Ce2Ti2Ge2N [I4/mmm] | GGA-PBE | formation enthalpy -1.0 eV per atom
alpha-PtO2 [P-3m1] | r²SCAN | calculated smallest direct gap 2.33 eV